{"formula": "γ′-Fe3PdN", "case": "Pd 3d core level, reference: palladium, in space group 225", "xc": "r2SCAN", "BE relative to EF [eV]": 336.32, "core-level shift (CLS) [eV]": 1.24, "initial-state contribution to the core-level shift [eV]": 0.74, "screening contribution to the core-level shift [eV]": 0.50}
{"formula": "trigonal SbS", "sg": "No. 164", "case": "Sb 3d core level, reference: antimony, in space group 166", "xc": "r2SCAN", "BE relative to EF [eV]": 528.84, "core-level shift (CLS) [eV]": 0.64, "initial-state contribution to the core-level shift [eV]": 0.23, "screening contribution to the core-level shift [eV]": 0.41}
{"formula": "G-phase Zr6Co7Al16", "case": "Al 2p core level, reference: aluminium, in space group 225", "xc": "r2SCAN", "BE relative to EF [eV]": 71.90, "core-level shift (CLS) [eV]": -0.80, "initial-state contribution to the core-level shift [eV]": -1.10, "screening contribution to the core-level shift [eV]": 0.31}
{"formula": "monoclinic TiGeSi", "sg": "No. 15", "case": "Ge 3d5/2 core level", "xc": "HSE06", "BE relative to EF [eV]": 28.64}
{"formula": "cubic WMo intermetallic", "sg": "No. 227", "case": "W 4f7/2 core level", "xc": "HSE06", "BE relative to EF [eV]": 31.19}
{"formula": "tetragonal zirconium telluride (Zr5Te4)", "sg": "No. 87", "case": "Te 3d core level, reference: NiTe2, in space group 164", "xc": "r2SCAN", "BE relative to EF [eV]": 573.06, "core-level shift (CLS) [eV]": 0.44, "initial-state contribution to the core-level shift [eV]": -0.18, "screening contribution to the core-level shift [eV]": 0.62}
{"formula": "CuAu3", "sg": "Pm-3m", "case": "Au 4f core level, reference: gold, in space group 225", "xc": "r2SCAN", "BE relative to EF [eV]": 84.10, "core-level shift (CLS) [eV]": 0.10, "initial-state contribution to the core-level shift [eV]": 0.13, "screening contribution to the core-level shift [eV]": -0.03}
{"formula": "Hg5Te4S", "sg": "R3m", "case": "Te 3d core level, reference: NiTe2, in space group 164", "xc": "r2SCAN", "BE relative to EF [eV]": 572.41, "core-level shift (CLS) [eV]": -0.21, "initial-state contribution to the core-level shift [eV]": -0.63, "screening contribution to the core-level shift [eV]": 0.42}
{"formula": "CuAu-type NiPt", "case": "Ni 2p core level, reference: NiAl, in space group 221", "xc": "r2SCAN", "BE relative to EF [eV]": 851.80, "core-level shift (CLS) [eV]": -1.00, "initial-state contribution to the core-level shift [eV]": -0.09, "screening contribution to the core-level shift [eV]": -0.91}
{"formula": "Heusler Co2MnGa", "sg": "No. 225", "case": "Ga 2p core level, reference: gallium, in space group 64", "xc": "r2SCAN", "BE relative to EF [eV]": 1115.54, "core-level shift (CLS) [eV]": -0.86, "initial-state contribution to the core-level shift [eV]": -0.97, "screening contribution to the core-level shift [eV]": 0.11}
{"formula": "cubic AuIn2 intermetallic", "sg": "No. 225", "case": "Au 4f core level, reference: gold, in space group 225", "xc": "r2SCAN", "BE relative to EF [eV]": 85.23, "core-level shift (CLS) [eV]": 1.23, "initial-state contribution to the core-level shift [eV]": 1.09, "screening contribution to the core-level shift [eV]": 0.15}
{"formula": "Hg3CdTe4", "sg": "P-43m", "case": "Cd 3d core level, reference: cadmium, in space group 194", "xc": "r2SCAN", "BE relative to EF [eV]": 404.70, "core-level shift (CLS) [eV]": -0.50, "initial-state contribution to the core-level shift [eV]": -0.97, "screening contribution to the core-level shift [eV]": 0.46}
{"formula": "Ni3Al4", "sg": "Ia-3d", "case": "Ni 2p3/2 core level", "xc": "HSE06", "BE relative to EF [eV]": 851.04}
{"formula": "Y2Pt2Sn", "sg": "C2/c", "case": "Sn 3d5/2 core level", "xc": "HSE06", "BE relative to EF [eV]": 482.14}
{"formula": "MnFeGe", "sg": "P-3m1", "case": "Fe 2p core level, reference: LaFePO, in space group 129", "xc": "r2SCAN", "BE relative to EF [eV]": 706.99, "core-level shift (CLS) [eV]": 0.19, "initial-state contribution to the core-level shift [eV]": 0.09, "screening contribution to the core-level shift [eV]": 0.10}
{"formula": "hexagonal CoRu7 intermetallic", "sg": "No. 187", "case": "Ru 3d core level, reference: ruthenium, in space group 194", "xc": "r2SCAN", "BE relative to EF [eV]": 279.99, "core-level shift (CLS) [eV]": -0.01, "initial-state contribution to the core-level shift [eV]": 0.01, "screening contribution to the core-level shift [eV]": -0.02}
{"formula": "L12 VCo3", "case": "V 2p core level, reference: vanadium, in space group 229", "xc": "r2SCAN", "BE relative to EF [eV]": 512.80, "core-level shift (CLS) [eV]": 0.70, "initial-state contribution to the core-level shift [eV]": 0.99, "screening contribution to the core-level shift [eV]": -0.28}
{"formula": "orthorhombic nickel phosphide (NiP)", "sg": "No. 36", "case": "Ni 2p core level, reference: NiAl, in space group 221", "xc": "r2SCAN", "BE relative to EF [eV]": 853.30, "core-level shift (CLS) [eV]": 0.50, "initial-state contribution to the core-level shift [eV]": 0.65, "screening contribution to the core-level shift [eV]": -0.14}
{"formula": "Cs9InO4", "sg": "I4/mcm", "case": "Cs 3d core level, reference: caesium, in space group 229", "xc": "r2SCAN", "BE relative to EF [eV]": 725.93, "core-level shift (CLS) [eV]": -0.67, "initial-state contribution to the core-level shift [eV]": -0.70, "screening contribution to the core-level shift [eV]": 0.03}
{"formula": "Ca2Pt2Al", "sg": "C2/c", "case": "Al 2p core level, reference: aluminium, in space group 225", "xc": "r2SCAN", "BE relative to EF [eV]": 71.94, "core-level shift (CLS) [eV]": -0.76, "initial-state contribution to the core-level shift [eV]": -0.86, "screening contribution to the core-level shift [eV]": 0.10}
{"formula": "L12 TiCo3", "sg": "Pm-3m", "case": "Co 2p core level, reference: CoTe2, in space group 164", "xc": "r2SCAN", "BE relative to EF [eV]": 778.11, "core-level shift (CLS) [eV]": 0.05, "initial-state contribution to the core-level shift [eV]": 0.74, "screening contribution to the core-level shift [eV]": -0.69}
{"formula": "B1 TaC", "case": "C 1s core level", "xc": "HSE06", "BE relative to EF [eV]": 282.68}
{"formula": "L10 FePd", "sg": "No. 123", "case": "Fe 2p core level, reference: LaFePO, in space group 129", "xc": "r2SCAN", "BE relative to EF [eV]": 707.36, "core-level shift (CLS) [eV]": 0.56, "initial-state contribution to the core-level shift [eV]": 0.69, "screening contribution to the core-level shift [eV]": -0.13}
{"formula": "hexagonal molybdenum phosphide (MoP)", "sg": "No. 187", "case": "P 2p core level, reference: CoP, in space group 62", "xc": "r2SCAN", "BE relative to EF [eV]": 128.98, "core-level shift (CLS) [eV]": -0.52, "initial-state contribution to the core-level shift [eV]": -0.74, "screening contribution to the core-level shift [eV]": 0.22}